DFT results

With DFT (r2SCAN), we obtain for Mg2NiH4 in Imm2 a first-stage gravimetric H2 release capacity of 3.62 %.
Calculations on CaYRuH6 in F-43m with DFT (r2SCAN) yield a first-stage gravimetric H2 release capacity of 0.43 %.
With DFT (r2SCAN), we obtain for CsInH4 in I41/amd a first-stage gravimetric H2 release capacity of 0.80 %.
With DFT (r2SCAN), we obtain for Sr6Mg7H26 in C2/m a first-stage gravimetric H2 release capacity of 0.28 %.